Simulation summary

| Crystal | Case | Method | Remark | Mean F-Hf ICOHP (added F bonded to 2 Hf) [eV] | Mean F-Hf bond order ICOBI (added F bonded to 2 Hf) |
|---|---|---|---|---|---|
| rearranged bare monoclinic HfO2(001) after replacement of 5.7 O/nm² with 2 F each | 1.05 nm² slab cell | r²SCAN+rVV10 | from a provisional projection | -4.23 | 0.43 |